Calculated properties

Within DFT-LDA, the (110) surface of tetragonal MnAgAl2 in P4/mmm (slab thickness = 5.9 Å) (remark: doubtful: it includes the strain energy of another functional's geometry) is found to have a surface energy of 1.9 J/m2.
Within r2SCAN+SOC, the (010) surface of orthorhombic La4RuIr in Cmmm (slab thickness = 14.2 Å) is found to have a surface energy of 0.7 J/m2.
The (010) surface of monoclinic Y3Au2Ge4 in C2/m (slab thickness = 6.6 Å) was studied in DFT-LDA (remark: doubtful: it includes the strain energy of another functional's geometry), where its surface energy equals 1.4 J/m2.
Within DFT (r2SCAN), the (101) surface of Co5Pt4Ni4 in I4/m (10.2 Å film) is found to have a surface energy of 2.4 J/m2.
Within hybrid DFT (HSE06), the (101) surface of tetragonal Zr3Fe2Au in P4/mmm (slab thickness = 8.9 Å) (remark: doubtful: it includes the strain energy of another functional's geometry) is found to have a surface energy of 2.2 J/m2.
The (10-10) surface of hexagonal WRh3 in P63/mmc (slab thickness = 9.4 Å) was studied in PET-OMAD-S (machine-learned potential), where its surface energy equals 2.6 J/m2.
Within DFT (r2SCAN), the (001) surface of monoclinic Zr2Ni7 in C2/m (slab thickness = 6.0 Å) is found to have a surface energy of 2.4 J/m2.
The (110) surface of BaSrMgIn in F-43m (11.7 Å film) was studied in vdW-DF (remark: doubtful: it includes the strain energy of another functional's geometry), where its surface energy equals 0.7 J/m2.
Within PBEsol+D3(BJ), the (11-20) surface of trigonal Al4AsSb3 in P3m1 (slab thickness = 10.6 Å) (remark: doubtful: it includes the strain energy of another functional's geometry) is found to have a surface energy of 0.8 J/m2.
The (110) surface of NbRh in Pmma (3.7 Å film) was studied in DFT (PBEsol), where its surface energy equals 2.6 J/m2.
The (11-20) surface of rhombohedral Sc2PAs in R-3m (slab thickness = 3.8 Å) was studied in SCAN+rVV10 (remark: doubtful: it includes the strain energy of another functional's geometry), where its surface energy equals 1.4 J/m2.
Within HISS, the (10-10) surface of Zr6GeBi2 in P-62m (13.2 Å film) (remark: doubtful: it includes the strain energy of another functional's geometry) is found to have a surface energy of 1.5 J/m2.
Within DFT (r2SCAN), the (11-20) surface of rhombohedral Ti2PdN in R-3m (slab thickness = 5.9 Å) is found to have a surface energy of 2.2 J/m2.
The (010) surface of monoclinic Ag2GeS3 in Cc (slab thickness = 6.0 Å) was studied in DFT (PBEsol), where its surface energy equals 0.4 J/m2.
Within DFT (PBEsol), the (010) surface of monoclinic Ti3V2C5 in C2/m (slab thickness = 6.3 Å) is found to have a surface energy of 1.7 J/m2.
The (11-20) surface of rhombohedral PtAu3 in R-3m (slab thickness = 8.5 Å) was studied in hybrid DFT (HSE06) (remark: doubtful: it includes the strain energy of another functional's geometry), where its surface energy equals 1.3 J/m2.
Within HISS, the (11-20) surface of trigonal Ca2SnTe3 in P-3m1 (slab thickness = 4.5 Å) (remark: doubtful: it includes the strain energy of another functional's geometry) is found to have a surface energy of 0.3 J/m2.
The (100) surface of orthorhombic La6ZnIn5 in Cmmm (slab thickness = 8.2 Å) was studied in AM05 (remark: doubtful: it includes the strain energy of another functional's geometry), where its surface energy equals 0.9 J/m2.
Within r2SCAN+rVV10, the (11-20) surface of Pb3Sn2Se4Te in R3m (6.5 Å film) (remark: doubtful: it includes the strain energy of another functional's geometry) is found to have a surface energy of 0.5 J/m2.
The (100) surface of tetragonal HfTaNb in I4mm (slab thickness = 6.7 Å) was studied in HISS (remark: doubtful: it includes the strain energy of another functional's geometry), where its surface energy equals 2.3 J/m2.
The (100) surface of monoclinic Sr2Ag2In in C2/c (slab thickness = 10.3 Å) was studied in DFT (r2SCAN), where its surface energy equals 0.6 J/m2.
Within DFT (r2SCAN), the (110) surface of D03 Ta3W (slab thickness = 6.9 Å) is found to have a surface energy of 2.8 J/m2.
Within DFT-LDA, the (010) surface of orthorhombic CrIr2Rh in Ama2 (slab thickness = 9.3 Å) (remark: doubtful: it includes the strain energy of another functional's geometry) is found to have a surface energy of 3.4 J/m2.
The (110) surface of Rh3Cu7 in C2/m (3.5 Å film) was studied in HISS (remark: doubtful: it includes the strain energy of another functional's geometry), where its surface energy equals 1.8 J/m2.
The (001) surface of monoclinic WTiO4 in P21 (slab thickness = 15.2 Å) was studied in HISS+SOC (remark: doubtful: it includes the strain energy of another functional's geometry), where its surface energy equals 1.3 J/m2.
The (110) surface of Sr2CaMg3 in P4/mmm (8.6 Å film) was studied in hybrid DFT (HSE06) (remark: doubtful: it includes the strain energy of another functional's geometry), where its surface energy equals 0.5 J/m2.
Within DFT (PBEsol), the (100) surface of tetragonal CeNi2Si2 in I4/mmm (slab thickness = 4.0 Å) is found to have a surface energy of 1.8 J/m2.
The (111) surface of cubic Ti6Al2C in Fm-3m (slab thickness = 18.9 Å) was studied in hybrid DFT (HSE06) (remark: doubtful: it includes the strain energy of another functional's geometry), where its surface energy equals 1.8 J/m2.
Within hybrid DFT (HSE06), the (10-10) surface of Cr2Al in P-3m1 (3.5 Å film) (remark: doubtful: it includes the strain energy of another functional's geometry) is found to have a surface energy of 3.1 J/m2.
The (10-10) surface of rhombohedral Sc4Ni2ZnGa in R-3m (slab thickness = 6.6 Å) was studied in HSEsol (remark: doubtful: it includes the strain energy of another functional's geometry), where its surface energy equals 1.6 J/m2.
The (010) surface of orthorhombic Zr3N2 in Immm (slab thickness = 9.0 Å) was studied in PET-OMAD-S (machine-learned potential), where its surface energy equals 1.7 J/m2.
Within hybrid DFT (HSE06), the (11-20) surface of rhombohedral NiCuSn6 in R-3 (slab thickness = 9.3 Å) (remark: doubtful: it includes the strain energy of another functional's geometry) is found to have a surface energy of 0.5 J/m2.